First-principles data

According to HSE06@PBE, hexagonal Sr$_{2}$CsAsCl$_{2}$ in P$\bar{6}$m2 (+1.5% shear strain between [0001] and [1-100]) has a calculated smallest direct gap of 1.171 eV.
At the PBE0@PBE level, orthorhombic HfZrSrBaO$_{6}$ in Pmmm (at 7.5 GPa) shows a calculated smallest direct gap of 6.123 eV.